First-principles data

HfZr2TiN2 (Amm2) by DFT-PBEsol -> density of states within about 0.2 eV of the Fermi level 0.503 states/eV per atom
CaHfRu4Ge4 (No. 12) by DFT-PBE -> density of states within about 0.2 eV of the Fermi level 0.532 states/eV per atom
RbSbP2 (No. 227), in the unit cell of CsSbP2 by DFT-PBEsol -> density of states within about 0.2 eV of the Fermi level 0.868 states/eV per atom
ZrNbN2 (P-6m2), +1.5% biaxial strain in the (0001) plane by DFT-PBE -> density of states within about 0.2 eV of the Fermi level 0.451 states/eV per atom, mean Fermi velocity 4.018 10⁵ m/s, energy relative to the unstrained cell 9.423 meV/atom, mean in-plane stress, positive in tension 8.527 GPa
SbB3N4 (No. 25), in the unit cell of AlB3N4 by DFT (r2SCAN) -> density of states within about 0.2 eV of the Fermi level 0.277 states/eV per atom
LaInN2 (No. 123), in the unit cell of LaYN2 by DFT-PBEsol -> density of states within about 0.2 eV of the Fermi level 0.320 states/eV per atom, mean Fermi velocity 3.012 10⁵ m/s
Zr2Si3C3Sn2 (No. 160), in the unit cell of Pb2Si3C3Sn2 by rev-vdW-DF2 -> density of states within about 0.2 eV of the Fermi level 0.561 states/eV per atom
NiCu2Zn (P4/mmm), +0.8% uniaxial strain along [110] by optB88-vdW -> density of states within about 0.2 eV of the Fermi level 0.280 states/eV per atom, mean Fermi velocity 6.447 10⁵ m/s
Ti2Ge2TeO (P4mm), on the lattice of Zr2Ge2TeO by DFT-PBEsol (remark: doubtful) -> density of states within about 0.2 eV of the Fermi level 0.266 states/eV per atom
VPt2Se6 (No. 164) by PBE+D3(BJ) -> density of states within about 0.2 eV of the Fermi level 0.408 states/eV per atom, spin polarisation near the Fermi level 66.34 %, largest spin moment on one atom 1.496 μB
Si3C2 (No. 44), under 5 GPa pressure by DFT-PBE -> density of states within about 0.2 eV of the Fermi level 0.154 states/eV per atom
CoIr2 (No. 164), (0001) plane strained biaxially by +3%, remaining dimensions unchanged by DFT-PBE -> density of states within about 0.2 eV of the Fermi level 1.238 states/eV per atom, mean Fermi velocity 4.039 10⁵ m/s, spin polarisation near the Fermi level -21.06 %, largest spin moment on one atom 1.632 μB, energy relative to the unstrained cell 51.25 meV/atom, mean in-plane stress, positive in tension 18.83 GPa
WMoCo2Al4 (No. 25), (001) plane strained biaxially by +1% by DFT-PBEsol (remark: not the ground state) -> density of states within about 0.2 eV of the Fermi level 0.853 states/eV per atom, spin polarisation near the Fermi level 5.38 %, largest spin moment on one atom 0.845 μB
Ti3Co3GeSi2 (No. 174), under uniaxial strain of +2.4% in the [1-100] direction by DFT (LDA) -> density of states within about 0.2 eV of the Fermi level 0.857 states/eV per atom, energy relative to the unstrained cell 5.364 meV/atom, uniaxial stress, positive in tension 5.497 GPa
Ba3Al2Si2 (No. 71), (100) plane strained biaxially by +3% by WC -> density of states within about 0.2 eV of the Fermi level 0.500 states/eV per atom
W2Ti2Si3Ge (No. 25), (010) plane strained biaxially by -2% by DFT-PBEsol -> density of states within about 0.2 eV of the Fermi level 0.367 states/eV per atom, energy relative to the unstrained cell 10.67 meV/atom, mean in-plane stress, positive in tension -6.232 GPa